{"formula": "Si(100)-(2×1), with one NH2 and one H on each dimer, and every NH2 on the same side of the row", "case": "C atom (bonded to 3 H and C; one of 3 alike) of intact adsorbed AlEt3, coverage 0.85 per nm²", "xc": "r2SCAN+rVV10", "min. C-H bond distance [angstrom]": 1.09, "C-H bond length (max) [angstrom]": 1.10, "d_C-C [angstrom]": 1.54, "height above the topmost non-hydrogen atom of the adsorbate-free surface [angstrom]": 2.6}
{"formula": "a-Si3N4 with 4.3 F/nm² and 4.3 NH/nm²", "case": "C atom (bonded to 3 H and Al; one of 3 alike) of intact adsorbed AlMe3, 0.86 nm⁻² coverage", "xc": "r2SCAN+rVV10", "remark": "one small patch, and a learned potential made the glass; the surface is metastable, as it has a lower form", "min. C-H bond distance [angstrom]": 1.09, "C-H bond length (max) [angstrom]": 1.10, "C–Al bond length [angstrom]": 1.98, "height above the topmost non-hydrogen atom of the adsorbate-free surface [angstrom]": 1.5}
{"formula": "hydroxylated (-111) surface of monoclinic ZrO2 with 4.5 bridging OH groups per nm²", "case": "C atom (in C9H17N2O3Zr; bonded to 2 H, N and O) of the adsorbed product of the step O-Zr(C5H5)(NMe2)2* + O3 → O-Zr(C5H5)(NMe2)(NMeCH2-OOOH)* (earlier: ZrCp(NMe2)3 binds at O-H and loses NMe2 as HNMe2), 0.75 nm⁻² coverage", "xc": "r2SCAN+rVV10", "remark": "the product may have lower forms", "min. C-H bond distance [angstrom]": 1.09, "C-H bond length (max) [angstrom]": 1.10, "C–N bond length [angstrom]": 1.43, "C–O bond length [angstrom]": 1.48, "height above the topmost non-hydrogen atom of the adsorbate-free surface [angstrom]": 1.1}
{"formula": "hydroxylated anatase TiO2(001) surface (4.7 terminal OH/nm²)", "case": "C atom (in C9H24N3Ti; bonded to 3 H and N; one of 3 alike) of the adsorbed product of the step O-H* + Ti(NEtMe)4 → O-Ti(NEtMe)3* + HNEtMe, 0.78 nm⁻² coverage", "xc": "r2SCAN+rVV10", "remark": "the real surface's full reconstruction is left out; the product may have lower forms", "min. C-H bond distance [angstrom]": 1.09, "C-H bond length (max) [angstrom]": 1.10, "C–N bond length [angstrom]": 1.45, "height above the topmost non-hydrogen atom of the adsorbate-free surface [angstrom]": 2.0}